| compound | symmetry | system | experiment | method | result |
|---|---|---|---|---|---|
| TiMo<sub>4</sub>Cr<sub>3</sub>N<sub>8</sub> | P3m1, No. 156 | (0001)-plane biaxial strain: -4.5%, cell clamped out of plane | - | r2SCAN meta-GGA | electronic DOS in a window of about ±0.4 eV centered on the Fermi energy 0.448 states/eV per atom; strain energy E<sub>s</sub> 107.6 meV atom⁻¹; average in-plane stress (tensile positive) -45.52 GPa |
| ordered InSb<sub>0.75</sub>P<sub>0.25</sub> | P-43m, No. 215 | - | - | PET-OMat-S (machine-learned potential) | volume 34 A^3/atom |
| Ta<sub>4</sub>WC<sub>5</sub> | R-3m, No. 166 | - | - | GGA-PBEsol | volume 11 A^3/atom |
| Hf2HgN2 | P4mm | on the lattice of Ti2HgN2 | - | GGA-PBE | mean nearest-neighbour (NN) spacing 2.128 Å; mean distance between the hafnium site and the 4 closest atoms 2.092 Å |
| Co5Ag6Cu | P3m1 | -3.6% biaxial strain in the (10-10) plane, other dimensions held | - | GGA-PBE | mean nearest-neighbour (NN) spacing 2.549 Å; minimum first-shell coordination distance d<sub>min</sub> of Cu 2.646 Å; maximum distance from Cu to its first-shell neighbors 2.720 Å |
| ScCdInO<sub>4</sub> | R3m, No. 160 | biaxial ε<sub>∥</sub> = -3%, (11-20) plane | - | GGA-PBEsol | lattice parameter a 3.450 Å; c 26.51 Å; density 5.928 g/cm³; mean nearest-neighbour (NN) spacing 2.089 Å; minimum first-shell coordination distance d<sub>min</sub> of O 2.047 Å; maximum distance from O to its first-shell neighbors 2.311 Å |
| TiO<sub>2</sub> | P3<sub>2</sub>21, No. 154 | - | TiO2 (TiO2(B)): band gap = 3.0 eV (n-type) | GFN1-xTB (tight binding) | theoretical band-gap energy 3.1 eV |
| Li<sub>2</sub>PbO<sub>2</sub> | P2<sub>1</sub>2<sub>1</sub>2<sub>1</sub>, No. 19 | - | - | GGA-PBEsol | electron band mass 0.47 m0 |